First-principles data

r²SCAN+U predicts that a (010)-oriented surface of Mn$_3$Fe$_4$V$_6$O$_{24}$ (space group P$\bar{1}$) (O (out of FeO$_3$) termination above FeO$_2$ (out of FeO$_3$) and V) has a magnetization integrated within the sphere around each topmost Fe atom of 3.77 Bohr magnetons and a magnetization integrated within the sphere around each topmost Mn atom of 4.03 Bohr magnetons.

r2SCAN gives a (101)-oriented surface of Ba$_2$CuO$_3$ (space group Immm) (Ba termination above O) (remark: The ionisation energy lies outside the usual range, so it may be wrong) a magnetization integrated within the sphere around each topmost Cu atom of 0.47 Bohr magnetons.

r2SCAN predicts that a (110)-oriented surface of AgB$_2$S$_4$O$_{16}$ (space group P$\bar{1}$) (O termination above half a layer of O, S (out of SO), O (out of SO), half a layer of O, O, B, S, O and O) has a magnetization integrated within the sphere around each topmost Ag atom of 0.43 Bohr magnetons.

r2SCAN gives the (100) surface of YFeSi2 (space group P21/m) (ending in Y over Si) a magnetization integrated within the sphere around each topmost Fe atom of 1.14 Bohr magnetons.

r2SCAN gives a (100)-oriented surface of Co$_2$TiGa (space group Fm$\bar{3}$m) (half a layer of Co termination above TiGa) a magnetization integrated within the sphere around each topmost Co atom of 1.50 Bohr magnetons.

r2SCAN predicts that the (001) surface of FeZn13 (space group C2/m) (ending in half a plane of Zn over Zn and 2 Zn) has a magnetization integrated within the sphere around each topmost Fe atom of 2.48 Bohr magnetons.

r2SCAN gives a (110)-oriented surface of FeNiAl$_2$ (space group P4/mmm) (half a layer of FeNi termination above 2 Al) a magnetization integrated within the sphere around each topmost Fe atom of 3.05 Bohr magnetons.

r2SCAN predicts that a (011)-oriented surface of Zr$_3$TiBi$_2$ (space group Immm) (half a layer of Ti termination above Bi) has a magnetization integrated within the sphere around each topmost Ti atom of 1.22 Bohr magnetons.

r2SCAN gives a (001)-oriented surface of TbMnSi (space group P4/nmm) (Tb termination above Si) (remark: 4f moments left out) a magnetization integrated within the sphere around each topmost Mn atom of 3.41 Bohr magnetons.

r2SCAN gives the (20-1) surface of La6SnO12 (space group P-1) (ending in O over 3 O) a magnetization integrated within the sphere around each topmost O atom of 0.76 Bohr magnetons.

r2SCAN gives a (110)-oriented surface of ZrAg$_2$ (space group I4/mmm) (ZrAg$_2$ termination above ZrAg$_2$) a magnetization integrated within the sphere around each topmost Zr atom of 0.46 Bohr magnetons.

r2SCAN predicts that the (010) surface of Cr2IrB2 (space group Pnnm) (ending in B over Ir) has a magnetization integrated within the sphere around each topmost Cr atom of 2.36 Bohr magnetons.